ordered Si0.5Ge1.5N2O in P1 by PBEsol → static relative permittivity 7.2